First-principles data

SrYAgSe3 (space group Cmcm), electrons by HSE06 + spin-orbit coupling → Seebeck coefficient at 600 K and a carrier concentration of 1e+18 cm⁻³ -552 μV/K, Seebeck coefficient at 600 K and a carrier concentration of 1e+19 cm⁻³ -356 μV/K, Seebeck coefficient at 600 K and a carrier concentration of 1e+20 cm⁻³ -174 μV/K, Seebeck coefficient at 600 K and a carrier concentration of 1e+21 cm⁻³ -55 μV/K
La2SnO5 (space group Pbam), electrons by HSE06 + spin-orbit coupling → Seebeck coefficient at 600 K and a carrier concentration of 1e+18 cm⁻³ -475 μV/K, Seebeck coefficient at 600 K and a carrier concentration of 1e+19 cm⁻³ -281 μV/K, Seebeck coefficient at 600 K and a carrier concentration of 1e+20 cm⁻³ -122 μV/K
trirutile-type magnesium bismuthate, electrons by r²SCAN + spin-orbit coupling (remark: The undoped crystal's own electrons and holes change the coefficient by 10 μV/K or more up to 10¹⁸ per cm³ at 300 K, up to 10¹⁹ at 600 K and up to 10¹⁹ at 900 K, and the second set's often at heavier doping and lower temperature too. Those values hang on the gap, and on giving electrons and holes the same relaxation time. r2SCAN usually makes a gap too narrow. HSE06 gives these bands a gap of 1.09 eV) → Seebeck coefficient at 600 K and a carrier concentration of 1e+18 cm⁻³ -148 μV/K, Seebeck coefficient at 600 K and a carrier concentration of 1e+19 cm⁻³ -151 μV/K, Seebeck coefficient at 600 K and a carrier concentration of 1e+20 cm⁻³ -62 μV/K
Sr2AlO3F (space group P4/nmm), electrons by HSE06 + spin-orbit coupling → Seebeck coefficient at 600 K and a carrier concentration of 1e+18 cm⁻³ -502 μV/K, Seebeck coefficient at 600 K and a carrier concentration of 1e+19 cm⁻³ -306 μV/K, Seebeck coefficient at 600 K and a carrier concentration of 1e+20 cm⁻³ -132 μV/K, Seebeck coefficient at 600 K and a carrier concentration of 1e+21 cm⁻³ -46 μV/K
Ba3Nb2O2(PO4)4 (space group P-1), electrons by r²SCAN + spin-orbit coupling (remark: The electrons are so heavy that they may hop rather than move in bands, which the calculation assumes) → Seebeck coefficient at 600 K and a carrier concentration of 1e+18 cm⁻³ -774 μV/K, Seebeck coefficient at 600 K and a carrier concentration of 1e+19 cm⁻³ -576 μV/K, Seebeck coefficient at 600 K and a carrier concentration of 1e+20 cm⁻³ -376 μV/K, Seebeck coefficient at 600 K and a carrier concentration of 1e+21 cm⁻³ -170 μV/K
Ag3AsS3 (space group R3c), holes by r²SCAN + spin-orbit coupling → Seebeck coefficient at 600 K and a carrier concentration of 1e+18 cm⁻³ 518 μV/K, Seebeck coefficient at 600 K and a carrier concentration of 1e+19 cm⁻³ 321 μV/K, Seebeck coefficient at 600 K and a carrier concentration of 1e+20 cm⁻³ 143 μV/K, Seebeck coefficient at 600 K and a carrier concentration of 1e+21 cm⁻³ 36 μV/K
LiClO4 (space group Pnma), electrons by r²SCAN + spin-orbit coupling → Seebeck coefficient at 600 K and a carrier concentration of 1e+18 cm⁻³ -567 μV/K, Seebeck coefficient at 600 K and a carrier concentration of 1e+19 cm⁻³ -370 μV/K, Seebeck coefficient at 600 K and a carrier concentration of 1e+20 cm⁻³ -184 μV/K, Seebeck coefficient at 600 K and a carrier concentration of 1e+21 cm⁻³ -62 μV/K
CsAuF4 (cesium tetrafluoroaurate(III)) (space group Immm), holes by r²SCAN + spin-orbit coupling → Seebeck coefficient at 600 K and a carrier concentration of 1e+18 cm⁻³ 744 μV/K, Seebeck coefficient at 600 K and a carrier concentration of 1e+19 cm⁻³ 546 μV/K, Seebeck coefficient at 600 K and a carrier concentration of 1e+20 cm⁻³ 347 μV/K, Seebeck coefficient at 600 K and a carrier concentration of 1e+21 cm⁻³ 148 μV/K
Ag3Sc(AsO4)2 (space group C2/m), holes by HSE06 + spin-orbit coupling (remark: The holes are so heavy that they may hop rather than move in bands, which the calculation assumes) → Seebeck coefficient at 600 K and a carrier concentration of 1e+18 cm⁻³ 789 μV/K, Seebeck coefficient at 600 K and a carrier concentration of 1e+19 cm⁻³ 591 μV/K, Seebeck coefficient at 600 K and a carrier concentration of 1e+20 cm⁻³ 392 μV/K, Seebeck coefficient at 600 K and a carrier concentration of 1e+21 cm⁻³ 189 μV/K
BaTi2O5 (BT2) (space group C2/m), electrons by HSE06 + spin-orbit coupling → Seebeck coefficient at 600 K and a carrier concentration of 1e+18 cm⁻³ -586 μV/K, Seebeck coefficient at 600 K and a carrier concentration of 1e+19 cm⁻³ -389 μV/K, Seebeck coefficient at 600 K and a carrier concentration of 1e+20 cm⁻³ -201 μV/K, Seebeck coefficient at 600 K and a carrier concentration of 1e+21 cm⁻³ -63 μV/K
MgPd2PtO6 (space group Cmmm), holes by HSE06 + spin-orbit coupling → Seebeck coefficient at 600 K and a carrier concentration of 1e+18 cm⁻³ 200 μV/K, Seebeck coefficient at 600 K and a carrier concentration of 1e+19 cm⁻³ 364 μV/K, Seebeck coefficient at 600 K and a carrier concentration of 1e+20 cm⁻³ 264 μV/K, Seebeck coefficient at 600 K and a carrier concentration of 1e+21 cm⁻³ 98 μV/K
Ca2MoO5 (space group C2), holes by r²SCAN + spin-orbit coupling → Seebeck coefficient at 600 K and a carrier concentration of 1e+18 cm⁻³ 773 μV/K, Seebeck coefficient at 600 K and a carrier concentration of 1e+19 cm⁻³ 575 μV/K, Seebeck coefficient at 600 K and a carrier concentration of 1e+20 cm⁻³ 378 μV/K, Seebeck coefficient at 600 K and a carrier concentration of 1e+21 cm⁻³ 185 μV/K
PtSnTe (space group Pca2_1), electrons by HSE06 + spin-orbit coupling → Seebeck coefficient at 600 K and a carrier concentration of 1e+18 cm⁻³ 87 μV/K, Seebeck coefficient at 600 K and a carrier concentration of 1e+19 cm⁻³ -68 μV/K, Seebeck coefficient at 600 K and a carrier concentration of 1e+20 cm⁻³ -142 μV/K, Seebeck coefficient at 600 K and a carrier concentration of 1e+21 cm⁻³ -61 μV/K
C4H14O6P2Sn (space group P2_1/c), holes by r²SCAN + spin-orbit coupling (remark: The holes are so heavy that they may hop rather than move in bands, which the calculation assumes) → Seebeck coefficient at 600 K and a carrier concentration of 1e+18 cm⁻³ 758 μV/K, Seebeck coefficient at 600 K and a carrier concentration of 1e+19 cm⁻³ 560 μV/K, Seebeck coefficient at 600 K and a carrier concentration of 1e+20 cm⁻³ 361 μV/K, Seebeck coefficient at 600 K and a carrier concentration of 1e+21 cm⁻³ 158 μV/K
Fe3Al2Si4 (space group Cmcm), electrons by r²SCAN + spin-orbit coupling (remark: The undoped crystal's own electrons and holes change the coefficient by 10 μV/K or more up to 10²¹ per cm³ at 300 K, up to 10²¹ at 600 K and up to 10²¹ at 900 K, and the second set's often at heavier doping and lower temperature too. Those values, of which some even have their sign reversed, hang on the overlap, and on giving electrons and holes the same relaxation time) → Seebeck coefficient at 600 K and a carrier concentration of 1e+18 cm⁻³ 2 μV/K, Seebeck coefficient at 600 K and a carrier concentration of 1e+19 cm⁻³ 2 μV/K, Seebeck coefficient at 600 K and a carrier concentration of 1e+20 cm⁻³ 2 μV/K, Seebeck coefficient at 600 K and a carrier concentration of 1e+21 cm⁻³ 5 μV/K
SnS2 (stannic sulfide) (space group Fd-3m), electrons by r²SCAN + spin-orbit coupling → Seebeck coefficient at 600 K and a carrier concentration of 1e+18 cm⁻³ -578 μV/K, Seebeck coefficient at 600 K and a carrier concentration of 1e+19 cm⁻³ -381 μV/K, Seebeck coefficient at 600 K and a carrier concentration of 1e+20 cm⁻³ -192 μV/K, Seebeck coefficient at 600 K and a carrier concentration of 1e+21 cm⁻³ -59 μV/K
CdBe4Te5 (space group I-4m2), electrons by HSE06 + spin-orbit coupling → Seebeck coefficient at 600 K and a carrier concentration of 1e+18 cm⁻³ -559 μV/K, Seebeck coefficient at 600 K and a carrier concentration of 1e+19 cm⁻³ -364 μV/K, Seebeck coefficient at 600 K and a carrier concentration of 1e+20 cm⁻³ -198 μV/K, Seebeck coefficient at 600 K and a carrier concentration of 1e+21 cm⁻³ -85 μV/K
ZrTiO4 (zirconium titanate) (space group I4_1/a), electrons by r²SCAN + spin-orbit coupling → Seebeck coefficient at 600 K and a carrier concentration of 1e+18 cm⁻³ -801 μV/K, Seebeck coefficient at 600 K and a carrier concentration of 1e+19 cm⁻³ -603 μV/K, Seebeck coefficient at 600 K and a carrier concentration of 1e+20 cm⁻³ -405 μV/K, Seebeck coefficient at 600 K and a carrier concentration of 1e+21 cm⁻³ -209 μV/K
K2HgO2 (space group I4/mmm), electrons by HSE06 + spin-orbit coupling → Seebeck coefficient at 600 K and a carrier concentration of 1e+18 cm⁻³ -694 μV/K, Seebeck coefficient at 600 K and a carrier concentration of 1e+19 cm⁻³ -495 μV/K, Seebeck coefficient at 600 K and a carrier concentration of 1e+20 cm⁻³ -297 μV/K, Seebeck coefficient at 600 K and a carrier concentration of 1e+21 cm⁻³ -105 μV/K
Zn2Ge3O8 (space group P4_332), electrons by r²SCAN + spin-orbit coupling → Seebeck coefficient at 600 K and a carrier concentration of 1e+18 cm⁻³ -426 μV/K, Seebeck coefficient at 600 K and a carrier concentration of 1e+19 cm⁻³ -233 μV/K, Seebeck coefficient at 600 K and a carrier concentration of 1e+20 cm⁻³ -81 μV/K
HfCoP (space group Pnma), holes by HSE06 + spin-orbit coupling → Seebeck coefficient at 600 K and a carrier concentration of 1e+18 cm⁻³ -35 μV/K, Seebeck coefficient at 600 K and a carrier concentration of 1e+19 cm⁻³ -34 μV/K, Seebeck coefficient at 600 K and a carrier concentration of 1e+20 cm⁻³ -22 μV/K, Seebeck coefficient at 600 K and a carrier concentration of 1e+21 cm⁻³ 64 μV/K
CaGa2As2 (space group R-3m), holes by HSE06 + spin-orbit coupling → Seebeck coefficient at 600 K and a carrier concentration of 1e+18 cm⁻³ 301 μV/K, Seebeck coefficient at 600 K and a carrier concentration of 1e+19 cm⁻³ 179 μV/K, Seebeck coefficient at 600 K and a carrier concentration of 1e+20 cm⁻³ 64 μV/K
CuInS2 (copper indium disulfide) (space group Pna2_1), electrons by HSE06 + spin-orbit coupling → Seebeck coefficient at 600 K and a carrier concentration of 1e+18 cm⁻³ -346 μV/K, Seebeck coefficient at 600 K and a carrier concentration of 1e+19 cm⁻³ -165 μV/K, Seebeck coefficient at 600 K and a carrier concentration of 1e+20 cm⁻³ -53 μV/K
TiGeO3 (space group I4/m), holes by HSE06 + spin-orbit coupling → Seebeck coefficient at 600 K and a carrier concentration of 1e+18 cm⁻³ 643 μV/K, Seebeck coefficient at 600 K and a carrier concentration of 1e+19 cm⁻³ 446 μV/K, Seebeck coefficient at 600 K and a carrier concentration of 1e+20 cm⁻³ 260 μV/K, Seebeck coefficient at 600 K and a carrier concentration of 1e+21 cm⁻³ 132 μV/K